Simulation summary

At the optB88-vdW//r2SCAN+rVV10 level, HfCl4 adsorbed on a full inhibitor layer of benzoic acid (bound by PhCOOH + OH* → C7H5O2* + H2O; 5.0 per nm²), less one molecule per cell, on amorphous HfO2 with 6.7 OH per nm² (1.19 nm² cell) (remark: not checked against measurements; one patch of a glass that a learned potential made) shows a molecular adsorption energy (negative if bound) of -0.68 eV.
According to rev-vdW-DF2//r2SCAN+rVV10, the reaction O-H* + Hf(NMe2)4 → O-Hf(NMe2)3* + HNMe2 (Hf(NMe2)4 = tetrakis(dimethylamido)hafnium) at a full inhibitor layer of octylphosphonic acid (bound by OctPO3H2 + OH* → PC8H18O3* + H2O; 4.1 per nm²), less one molecule per cell, on non-crystalline SiO2 with 4.1 surface OH groups per square nanometer (1.45 nm² cell) (remark: not checked against measurements; one patch of a glass that a learned potential made; the reference layer relaxed to a lower form; the slab has a lower form) has a ΔE, separated reactants → adsorbed products of -0.35 eV.
At the rev-vdW-DF2//r2SCAN+rVV10 level, the reaction [C4H9S]* + HfCl4 → Cl* + [C4H9S]HfCl3 at a full inhibitor layer of butanethiol (bound by BuSH → C4H9S* + ½ H2; 5.3 per nm²) on W(110) with a (2×1) array of threefold-coordinated O adatoms at a coverage of 0.5 ML (1.70 nm² cell) (remark: not checked against measurements; from a constrained structure, not a true saddle) shows a transition-state energy relative to the separated reactants of 4.01 eV and a reaction barrier from the adsorbed state of 4.34 eV.
According to transition-state theory on optB88-vdW//r2SCAN+rVV10, bis(N,N'-diisopropylacetamidinato)cobalt adsorbed on amorphous Si3N4 with 4.3 NH2 and 4.3 NH per nm² (2.33 nm² cell, gas at 10 Pa) (remark: not checked against measurements; one patch of a glass that a learned potential made; the slab has a lower form) has a log₁₀ of the equilibrium fractional surface coverage of the undissociated molecule at 250 °C, reactions excluded of -1.5.
According to r2SCAN+rVV10, tricarbonyl(trimethylenemethane)ruthenium adsorbed on a full inhibitor layer of 2,2,6,6-tetramethyl-3,5-heptanedione (enol) (bound by Hthd → C11H19O2* + ½ H2; 1.7 per nm²), less one molecule per cell, on pristine TiN(100) (1.78 nm² cell) (remark: not checked against measurements; its electronic state is in doubt) has a molecular adsorption energy (negative if bound) of -1.51 eV.
According to transition-state theory on rev-vdW-DF2//r2SCAN+rVV10, the reaction O-H* + WOCl4 → O-WOCl3* + HCl at a full inhibitor layer of (dimethylamino)trimethylsilane (bound by SiMe3(NMe2) + H* → SiC3H9* + C2H7N; 2.7 per nm²) on non-crystalline Al2O3 with 7.2 surface OH groups per square nanometer (1.11 nm² cell, gas at 10 Pa) (remark: not checked against measurements; one patch of a glass that a learned potential made; the slab has a lower form; with estimated vibrations) has a log10(r_net / s⁻¹) per site at 250 °C, competing reactions neglected of -8.1, a log10(r_net / s⁻¹) per site at 400 °C, competing reactions neglected of -6.5 and a log10(r_net / s⁻¹) per site at 550 °C, competing reactions neglected of -5.5.
At the r2SCAN+rVV10 level, the reaction [C3H7O]* + Ru(EtCp)2 → EtCp* + [C3H7O]Ru(EtCp) (Ru(EtCp)2 = bis(ethylcyclopentadienyl)ruthenium) at a full inhibitor layer of isopropanol (bound by iPrOH → C3H7O* + ½ H2; 3.4 per nm²), less one molecule per cell, on clean (111) surface of copper (1.48 nm² cell) (remark: not checked against measurements; a lower path may exist; an inhibitor lifts off the surface, over an unknown barrier; from a constrained structure, not a true saddle; the true top may be higher) shows a transition-state energy relative to the separated reactants of 2.35 eV and a reaction barrier from the adsorbed state of 3.39 eV.
According to transition-state theory on HSE06-D3(BJ)//r2SCAN+rVV10, the reaction Ru(cymene)(chd·H)* + H2 → Ru(chd·H)(H2)* + cymene (with the co-reactant's H-H bond parted) on hydroxylated monoclinic ZrO2(-111), with 4.5 bridging OH per nm², carrying the product of O-H* + Ru(cymene)(chd) → O-Ru(cymene)(chd·H)* (1.33 nm² cell, gas at 10 Pa) (remark: not checked against measurements; a higher saddle may lie on the way; a lower path may exist; the saddle covers only part of the step) has a base-10 logarithm of the unimolecular rate constant from the adsorbed state in s⁻¹ at 250 °C of 5.9.
At the HSE06-D3(BJ)//r2SCAN+rVV10 level, the reaction Si-H* + Mo(NtBu)2(NMe2)2 → Si-Mo(NtBu)2(NMe2)* + HNMe2 (Mo(NtBu)2(NMe2)2 = bis(tert-butylimido)bis(dimethylamido)molybdenum) on Si(100)-(2×1):H with one H per dimer atom (2.36 nm² cell) (remark: not checked against measurements) shows a net reaction energy with reactants and products at infinite separation of -0.80 eV.
According to transition-state theory on rev-vdW-DF2//r2SCAN+rVV10, the reaction RuO4 → RuO3* + O* at a full inhibitor layer of 1-octanethiol (bound by OctSH → C8H17S* + ½ H2; 5.7 per nm²), less one molecule per cell, on bare Ru(0001) (1.57 nm² cell, gas at 10 Pa) (remark: not checked against measurements; from a constrained structure, not a true saddle; the reference layer relaxed to a lower form; with estimated vibrations) has a log10 of the back-reaction rate constant in s⁻¹ at 250 °C of 11.7.
At the transition-state theory on r2SCAN+rVV10 level, the reaction CoCp2 → Co(C5H5)* + C5H5* (CoCp2 = bis(cyclopentadienyl)cobalt) at a full inhibitor layer of butanethiol (bound by BuSH → C4H9S* + ½ H2; 6.1 per nm²) on clean (0001) surface of cobalt (1.47 nm² cell, gas at 10 Pa) (remark: not checked against measurements; a surface atom is drawn up, over an unknown barrier; from a constrained structure, not a true saddle; with estimated vibrations) shows a log10 of the prefactor of the reaction from the adsorbed state in s⁻¹ at 250 °C of 11.2 and a base-10 logarithm of the unimolecular rate constant from the adsorbed state in s⁻¹ at 250 °C of -29.6.
According to transition-state theory on HSE06-D3(BJ)//r2SCAN+rVV10, the reaction MoO2Cl2 → MoO2Cl2* (in which the surface's Ge-Si bond parts) on Si0.5Ge0.5(100)-(2×1), with one H on each dimer atom (1.22 nm² cell, gas at 10 Pa) (remark: r2SCAN+rVV10 missed its lab check on sticking probabilities; a spin crossing wasn't calculated; a structure isn't fully relaxed; one random arrangement of the alloy; the product can fall back, so it assumes a further step that takes 1 s; with estimated vibrations) has a log10(r_net / s⁻¹) per site at 150 °C, competing reactions neglected of -4.9, a log10(r_net / s⁻¹) per site at 250 °C, competing reactions neglected of -4.0, a log10(r_net / s⁻¹) per site at 350 °C, competing reactions neglected of -3.5 and a log10(r_net / s⁻¹) per site at 450 °C, competing reactions neglected of -4.5.